Q: What does DFT (PBEsol) give for RhNi6Ag (P4/mmm)?
A: The mass density is 10.06 g/cm³, the average nearest-neighbor distance is 2.514 angstrom, the lattice constant a is 3.593 angstrom, the cell parameter along the c axis is 7.200 angstrom and the mean distance d$_{avg}$ of the 12 nearest atoms from the Ag site is 2.568 angstrom.

Q: What does PET-OMat-S (machine-learned potential) give for ordered NaIn$_{0.5}$Al$_{0.5}$Te$_2$ (I$\bar{4}$, no. 82) (remark: doubtful: it relaxed to a cell whose proportions differ from the given one's by over 8%)?
A: The formation energy per atom is -0.65 eV atom⁻¹.